DFT-r2SCAN predicts that an O interstitial defect (Oᵢ) in A15 Nb₃Ge (remark: in a cell of 16 atoms) has a binding energy (BE) of one additional O atom of 2.81 eV and a relaxation volume Ω_rel of an interstitial oxygen atom of 12.0 Å^3. DFT-r2SCAN predicts that a neutral O vacancy in La2NbVO6 [P21/c] (O-rich) has a formation energy E_f of 5.87 eV.